formula & space group & method & result & lab value \\
\hline
monoclinic AgBa2Br5 & No. 15 & PET-OMat-S (machine-learned potential) & heat of formation -1.89 eV/atom & - \\
MgH2 & Pnma & DFT (r2SCAN) & K0 65 GPa & MgH2 (distorted CaF2 type): bulk modulus 47.4 GPa \\